HSE06 predicts that C16H26Cl2CoN2O2 (P-1, triclinic) has a computed energy gap of 3.89 eV.
r²SCAN+rVV10 predicts that NaBaScBr6 (P-31c) has an average atomic basin volume of sodium from Bader analysis of 9.3 Å^3, an average atomic basin volume of barium from Bader analysis of 28.9 Å^3, an average atomic basin volume of scandium from Bader analysis of 10.4 Å^3 and an average atomic basin volume of bromine from Bader analysis of 41.7 Å^3.
r2SCAN gives O12Ti3W2 (Pbcn, orthorhombic) a bulk-to-shear modulus ratio of 1.95, a P-wave velocity V_P of 4.98 km s⁻¹, a S-wave velocity V_S of 2.75 km s⁻¹, a mean sound speed of 3.06 km s⁻¹, a Debye temperature θ_D of 359 K and a κ_min of 0.90 W/(m·K).
r2SCAN gives Ni8PtV2 (C2/m, monoclinic) a spin contribution to the total magnetic moment with SOC of 2.44 μB per formula unit.
r2SCAN predicts that ordered Ta0.2Nb0.8Ir (P4/mmm, tetragonal) has a formation enthalpy of -0.60 eV atom⁻¹.
r²SCAN+rVV10 gives CsGa3S5 (P21/c) a formation enthalpy of -1.05 eV atom⁻¹.
r2SCAN gives the 99Ru Mössbauer spectrum of BaRuZnP (P4/nmm) an isomeric shift of ruthenium referred to Ru metal of -0.36 mm/s, an eQV_zz(Ru) of 0.47 mm/s, an electric field gradient V_zz at Ru of 6.04 ×10²¹ V/m² and an EFG asymmetry parameter η at the Ru site of 0.00.
r²SCAN+rVV10 gives PdS4Se2Ta2 (C2/m, monoclinic) a Pd 4d electron count per atom (filled states) of 8.9, a mean energy of the filled palladium 4d states measured from the Fermi level of -3.35 eV, a Ta 5d electron count per atom (filled states) of 3.6, a Se 4p electron count per atom (filled states) of 4.3, a mean energy of the filled selenium 4p states measured from the Fermi level of -3.24 eV and a S 3p electron count per atom (filled states) of 4.4.
r2SCAN predicts that AuBa2Zn7 (P-4m2, tetragonal) has a Ba 5p electron count per atom (filled states) of 6.0, a mean energy of the filled barium 5p states measured from the Fermi level of -13.63 eV, an Au 5d electron count per atom (filled states) of 9.8, a mean energy of the filled gold 5d states measured from the Fermi level of -4.77 eV, a Zn 3d electron count per atom (filled states) of 10 and a mean energy of the filled zinc 3d states measured from the Fermi level of -7.38 eV.
r2SCAN predicts that IrMoTaZr (F-43m, cubic) has a computed energy gap of 0.00 eV.
r²SCAN+rVV10 predicts that ordered NbSe1.5S0.5 (P-6m2, hexagonal) has a magnetic moment of 0.29 μB/atom.
r²SCAN+U gives ClCsMn2O7V2 (Pma2, orthorhombic) an average QTAIM charge of Cs of 0.91 e, an average QTAIM charge of Mn of 1.58 e, an average QTAIM charge of V of 2.27 e, an average QTAIM charge of O of -1.12 e and an average QTAIM charge of Cl of -0.77 e.
r2SCAN gives La2O8RhRu (P-1, triclinic) an electric field gradient V_zz at La of 9.44 ×10²¹ V/m², an EFG asymmetry parameter η at the La site of 0.60, a magnitude of the La quadrupole coupling constant of 47.0 MHz, a La NQR frequency ν_NQR (highest line) of 9.71 MHz, an electric field gradient V_zz at Rh of 4.64 ×10²¹ V/m² and an EFG asymmetry parameter η at the Rh site of 0.78.
r2SCAN predicts that Cu9Si4Sr (I4/mcm, tetragonal) has a σ_abs/V for a small spherical nanoparticle in water at λ = 400–700 nm of 14 μm²/μm³ and a σ_abs/V for a small spherical nanoparticle in water at λ = 700–1350 nm of 4.3 μm²/μm³.
r2SCAN gives Hf5Sb9 (P4/n, tetragonal) a second-order elastic constant C16 of -15.2 GPa.
r2SCAN gives AgAu3Cu (C2/m, monoclinic) an imaginary dielectric function ε_2 (interband only) at 0.5 eV of 77, an imaginary dielectric function ε_2 (interband only) at 0.75 eV of 29, an imaginary dielectric function ε_2 (interband only) at 1 eV of 12, an imaginary dielectric function ε_2 (interband only) at 1.25 eV of 7.2, an imaginary dielectric function ε_2 (interband only) at 1.5 eV of 5.3 and an imaginary dielectric function ε_2 (interband only) at 2 eV of 7.1.
r2SCAN predicts that AlHfMo (Amm2, orthorhombic) has a real part of the dielectric function at 633 nm of -2.2 and a dielectric loss factor ε″ at 633 nm wavelength of 28.
r2SCAN predicts that NiRh3Sc4 (P4/mmm, tetragonal) has a spectral position of the reflectivity minimum of 440 nm and a R at the reflectance dip of 30 %.
r2SCAN predicts that BaIn3Ir2 (Cmcm, orthorhombic) has a real part of the dielectric function at 633 nm of -1.6 and a dielectric loss factor ε″ at 633 nm wavelength of 10.
r2SCAN gives Fe6Si6Y (P6/mmm, hexagonal) a partial DOS of Y 4d states at E_F per eV and Y atom of 0.51, a partial DOS of Fe 3d states at E_F per eV and Fe atom of 0.47 and a partial DOS of Si 3p states at E_F per eV and Si atom of 0.12.
HSE06 gives Mn7O20Sr7 (P2/m, monoclinic) a computed energy gap of 1.82 eV.
r2SCAN gives SrRhZn (P4/nmm) a bulk modulus K of 38 GPa.
r2SCAN gives Co2AsP (Pmn21) a ρλ along the worst axis of 25.6 ×10⁻¹⁶ Ω m² and a current spin polarization of 23 %.
r2SCAN predicts that Sc4MgCo3 (P4/mmm) has a shear elastic modulus of 53.1 GPa, an E of 129 GPa, a ν of 0.22, a D_calc of 4.48 g cm⁻³, a modulus of hydrostatic compression of 75.2 GPa and an A^U of 0.20.